{"compound": "Li2ZnAsS4", "space_group": "#121", "method": "WC", "remark": "doubtful: it includes the strain energy of another functional's geometry", "formation energy [eV per atom]": -0.65}